Simulation summary

According to HSE06 on r2SCAN geometries, a Ga atom (neighbours O at 1.86, 1.89, 1.95, 1.95 and 1.99 Å; nearest metal Ga at 2.81 Å; 4.81 Å from the defect) at an O vacancy (charge +1; the missing O was bonded to 2 Ga and 1 Zn; nearest metals Zn at 1.9 Å, Ga at 2.1 Å, Ga at 2.3 Å, Ga at 3.5 Å and Zn at 3.8 Å) in gallium zinc oxide (amorphous, 2 Ga per 1 Zn) (remark: not checked against measurements; a learned potential made the glass; this method's Ga and In couplings were 30 to 70% too small in two measured radicals; the isotropic part lacks core polarization; this form is never the stable one in HSE06) has an isotropic ⁶⁹Ga hyperfine coupling of 35.2 MHz, a principal ⁶⁹Ga hyperfine value (smallest in size) of 32.9 MHz, a principal ⁶⁹Ga hyperfine value (middle in size) of 33.1 MHz and a principal ⁶⁹Ga hyperfine value (largest in size) of 39.6 MHz.
At the HSE06 on r2SCAN geometries level, a Ga atom (neighbours O at 1.87, 1.88, 1.88, 1.99 and 2.07 Å; nearest metal Ga at 2.86 Å; 2.16 Å from the defect) at an O vacancy (charge +1; the missing O was bonded to 4 Ga; nearest metals Ga at 1.8 Å, Ga at 2.2 Å, Ga at 2.2 Å, Ga at 2.3 Å and Ga at 3.4 Å) in Ga$_2$O$_3$ (amorphous) (remark: not checked against measurements; a learned potential made the glass; this method's Ga and In couplings were 30 to 70% too small in two measured radicals; the isotropic part lacks core polarization; this form is never the stable one in HSE06) shows an isotropic ⁶⁹Ga hyperfine coupling of 37.6 MHz, a principal ⁶⁹Ga hyperfine value (smallest in size) of 33.2 MHz, a principal ⁶⁹Ga hyperfine value (middle in size) of 34.3 MHz and a principal ⁶⁹Ga hyperfine value (largest in size) of 45.2 MHz.
According to HSE06 on r2SCAN geometries, a Ga atom (neighbours O at 1.82, 1.84 and 1.91 Å; H at 1.62 Å; nearest metal Zn at 3.03 Å; 1.62 Å from the defect) at an O vacancy holding one H (charge 0; as H on metal; the missing O was bonded to 3 Ga; nearest metals Ga at 1.7 Å, Ga at 2.2 Å, Ga at 2.3 Å, Zn at 3.2 Å and Ga at 3.5 Å) in gallium zinc oxide (amorphous, 5 Ga per 1 Zn) (remark: not checked against measurements; a learned potential made the glass; this method's Ga and In couplings were 30 to 70% too small in two measured radicals; the isotropic part lacks core polarization; this form is never the stable one in HSE06) has an isotropic ⁶⁹Ga hyperfine coupling of 786 MHz, a principal ⁶⁹Ga hyperfine value (smallest in size) of 756 MHz, a principal ⁶⁹Ga hyperfine value (middle in size) of 757 MHz and a principal ⁶⁹Ga hyperfine value (largest in size) of 845 MHz.
According to DFT-r2SCAN, a Ga atom (neighbours O at 1.81, 1.82, 1.87 and 1.92 Å; nearest metal Zn at 2.88 Å; 4.72 Å from the defect) at an O vacancy (charge +1; the missing O was bonded to 1 In, 1 Ga and 1 Zn; nearest metals In at 2.3 Å, Zn at 2.6 Å, Zn at 2.8 Å, Ga at 2.9 Å and In at 3.1 Å) in reduced-density amorphous InGaZnO$_4$ (ρ = 5.24 g cm⁻³) (remark: not checked against measurements; a learned potential made the glass; it may ionize in a larger cell; this method's Ga and In couplings were 30 to 70% too small in two measured radicals; the isotropic part lacks core polarization; this form is never the stable one in HSE06) has an isotropic ⁶⁹Ga hyperfine coupling of 92.1 MHz, a principal ⁶⁹Ga hyperfine value (smallest in size) of 88.9 MHz, a principal ⁶⁹Ga hyperfine value (middle in size) of 89.3 MHz and a principal ⁶⁹Ga hyperfine value (largest in size) of 98.2 MHz.
At the HSE06 on r2SCAN geometries level, a Ga atom (neighbours O at 1.79, 1.85 and 1.87 Å; nearest metal Ga at 2.60 Å; 1.61 Å from the defect) with the most spin in its sphere at an O vacancy (charge +1; the missing O was bonded to 3 Ga; nearest metals Ga at 1.6 Å, Ga at 1.9 Å, Ga at 2.7 Å, Zn at 3.2 Å and Zn at 3.2 Å) in gallium zinc oxide (amorphous, 1 Ga per 1 Zn) (remark: not checked against measurements; a learned potential made the glass; this method's Ga and In couplings were 30 to 70% too small in two measured radicals; the isotropic part lacks core polarization; this form is never the stable one in HSE06) shows an isotropic ⁶⁹Ga hyperfine coupling of 997 MHz, a principal ⁶⁹Ga hyperfine value (smallest in size) of 925 MHz, a principal ⁶⁹Ga hyperfine value (middle in size) of 929 MHz and a principal ⁶⁹Ga hyperfine value (largest in size) of 1137 MHz.